First-principles data

Calculations on Ti3Se4Te2 in P3m1, no. 156 (keeping the Hf3Se4Te2 lattice) with HSE06+D3(BJ) yield a theoretical bandgap energy of 0.0 eV.

Calculations on ordered In0.4Ga0.6As0.6P0.4 in R3m, no. 160 with TPSS yield a theoretical bandgap energy of 0.2 eV.